First-principles data

When half-Heusler ZrPdPb (No. 216) is calculated with r2SCAN, for one domain at 0 K, the magnitude of d<sub>33</sub> along [001] is 0.0 pC/N.